Computed values

* tetragonal Mg2Se4Sn in I-42m, at the lattice parameters of Mg2GeSe4: r²SCAN mean distance to the nearest neighbour 2.538 Å, mean distance from the Sn site to its 4 nearest neighbours 2.527 Å
* cubic CuInY2 in Fm-3m: LAK (remark: doubtful: it includes the strain energy of another functional's geometry) energy of formation -0.38 eV/atom